Simulation summary

[ωB97X-D3(BJ)] the gas-phase insertion Nb(CH3)3Cl2 + SiH2 → Nb(SiH2CH3)(CH3)2Cl2: r(Nb···C) in the product (cleaved bond) = 3.50 Å, Nb–C Mayer bond order in the product (broken bond) = 0.03, length of the new niobium–silicon bond in the reaction product = 2.55 Å, Mayer bond order of the new Nb-Si bond in the product = 0.95, length of the new silicon–carbon bond in the reaction product = 1.88 Å, Mayer bond order of the new Si-C bond in the product = 1.11
[PBEsol ΔSCF on r2SCAN+rVV10 geometries] amorphous InGaZnO4 with 6.9 OH per nm², surface O atom (bonded to 3 Ga; 4.1 Å below the adsorbate-free surface's top heavy atom) beside intact adsorbed AlCl3, coverage 0.86 per nm² (remark: its lab check passed, but had no case like this; one small patch, and a learned potential made the glass; the surface is metastable, as it has a lower form; a bond of the surface opens): O 1s XPS peak position on a binding-energy scale zeroed at the adsorbate-free surface's vacuum level and calibrated with one measured line = 535.65 eV, E_B(O 1s) − E_B(substrate O 1s) = 1.00 eV
[scalar-relativistic ωB97M-V] isolated system of one neutral selenium atom and one neutral krypton atom, lowest state found, referenced to the free atoms (remark: not checked against measurements): pair potential V(r) at r = 1.3 Å = 47.85 eV, pair potential V(r) at r = 1.4 Å = 31.93 eV, pair potential V(r) at r = 1.5 Å = 21.23 eV, pair potential V(r) at r = 1.6 Å = 14.07 eV, pair potential V(r) at r = 1.8 Å = 6.196 eV, pair potential V(r) at r = 2 Å = 2.834 eV
[r2SCAN-D4//ωB97X-D3(BJ)] the gas-phase dissociative ionization e⁻ + Ru(CO)4(NH3) → Ru(CO)3(NH3) + CO⁺ + 2 e⁻ (remark: not checked against measurements): 0 K thermochemical limit for the reaction = 15.19 eV
[r2SCAN] Mg substituting for Si at the (110) twin boundary in MnP-type NiSi, substituting on the most open Si site, one solute atom per 0.68 nm² (remark: not checked against measurements): segregation energy E_seg (zero: solute substituting in bulk NiSi, negative: bound) = 0.00 eV
[LAK on r2SCAN geometries] amorphous gallium-zinc oxide (1:2 Ga:Zn), Zn atom (neighbours O at 1.92, 2.01 and 2.03 Å; H at 1.61 Å; nearest metal Zn at 2.78 Å; 1.61 Å from the defect) at an O vacancy holding one H (charge 0; as H on metal; the missing O was bonded to 1 Ga and 3 Zn; nearest metals Ga at 2.0 Å, Zn at 2.0 Å, Zn at 2.3 Å, Zn at 2.6 Å and Ga at 3.5 Å) (remark: a learned potential made the glass; this form is never the stable one in HSE06): N_s↑ − N_s↓ in the atom's PAW sphere = 0.007 electrons, p contribution to the atom's net spin in its projector augmented-wave (PAW) sphere = 0.007 electrons, d spin density integrated over the atom's PAW sphere = 0.003 electrons
[LAK on r2SCAN geometries] β-Ga2O3 (C2/m) with In on 4.17% of the Ga sites (1.6×10²¹ cm⁻³), periodic array of neutral dopants, site beside 6 O, at the undoped r2SCAN lattice, site symmetry m, no spin-orbit coupling (remark: not checked against measurements): VBM energy of the doped crystal relative to the pristine VBM, after alignment at the host cores = -0.013 eV, Bloch character retained by the valence band edge = 97 %, fraction of the valence band edge state on indium = 0.4 %, energy shift of the bottom of the conduction band on doping, with the cores of the host atoms lined up = 0.021 eV, spectral weight P_Km(k) of the conduction band edge state = 99 %, percentage contribution of indium to the conduction band minimum (CBM) = 3.5 %
[PBE0-D3(BJ)//ωB97X-D3(BJ)] gas-phase dissociative ionization e⁻ + AsCl2(NHMe) → AsCl2 + NHMe⁺ (rearranged) + 2 e⁻ (remark: not checked against measurements): 0 K thermochemical limit for the reaction = 8.77 eV
[r2SCAN molecular dynamics] F-terminated Si(100)-(2×1) (one F per dimer atom), one impact of a neutral 15 eV Ar atom, incident along the normal, aimed at a point 0.1 Å from the highest Si atom, on a line that passes 0.59 Å from F 1.5 Å above the top and 0.10 Å from Si at the top, slab at 0 K, depths below the host's highest atom, negative above it (remark: one trajectory, not a mean): instantaneous separation r between the projectile and its nearest neighbour at 59.1 fs = 2.30 Å, instantaneous separation r between the projectile and its nearest neighbour at 99.9 fs = 2.76 Å, instantaneous separation r between the projectile and its nearest neighbour at 142.4 fs = 3.04 Å, instantaneous separation r between the projectile and its nearest neighbour at 184.4 fs = 2.76 Å, instantaneous separation r between the projectile and its nearest neighbour at 253.4 fs = 3.21 Å, instantaneous separation r between the projectile and its nearest neighbour at 286.4 fs = 3.59 Å
[r2SCAN] Ru (ruthenium) in P63/mmc, hexagonal, Te solute atom at an Ru lattice site, coherent TB on (10-12),: net Bader charge on Te at the tighter of the fault-plane sites = 0.21 e, first-neighbour distance of Te at the tighter site in the fault plane = 2.58 Å, Bader charge of Te far from the fault = 0.16 e, nearest-neighbor distance of Te far from the fault = 2.702 Å, V_rel (far from the fault) = 6.1 Å³
[r2SCAN-D4/SMD//B3LYP-D4] aqueous-phase Ge-O bond scission by HCl in the SiGe oxide model cluster GeF3-OSiH3, associative route in 1 M pre-associated etchant with 3 extra explicit solvent waters (remark: this method missed its lab check): overall free-energy barrier ΔG‡ (25 °C, largest climb from the reactants or any earlier minimum) = 35.1 kJ/mol, base-10 logarithm of the per-bond Eyring rate in s⁻¹ at 25 °C and a pre-associated etchant concentration of 1 mol L⁻¹ = 6.6
[a mean-field microkinetic model on r2SCAN+rVV10//rev-vdW-DF2 (worse than guessing on published processes)] two-step thermal ALD of IrSi on the Si termination of IrSi(011) (axis convention b < a < c) with the IrH(PF3)4 half-cycle followed by the Si3H8 half-cycle, doses: 10 Pa for 2 s then 100 Pa for 10 s, with 5 s purges (remark: this model missed its lab check; growth from the precursor alone may be false; saturation is unsure, as dense layers rebuild the surface; no growth of IrSi; that may be false, as this functional puts deposition too far uphill): net growth per cycle (GPC) of Ir at 200 °C = 0.00 atoms/nm², net growth per cycle (GPC) of Si at 200 °C = 0.00 atoms/nm²